DFT results

rev-vdW-DF2 gives Ru(Me-amd)2(CO)2 adsorbed on Ru(10-11) (Me-amd: N,N'-dimethylacetamidinate) (remark: some starts fell apart, so it may be short-lived) a shortest bond between an Ru atom of the adsorbate and an Ru atom of the surface of 2.75 Å, a d(N_ads–Ru_surf), shortest of 2.06 Å, a d(C_ads–Ru_surf), shortest of 2.03 Å, a largest Ru-N bond length inside the adsorbate of 2.17 Å, a largest C-N bond length inside the adsorbate of 1.49 Å and a d_max(C-C) within the adsorbate of 1.53 Å.